{"formula": "ordered Sc0.25Al0.75N", "sg": "Pm-3m, cubic", "case": "O incorporated on the N sublattice (next to 6 Al), 25% O substitution", "xc": "HSE06", "calculated largest energy gap near the Fermi level [eV]": 1.730, "calculated E_LUMO − E_HOMO [eV]": 0.000}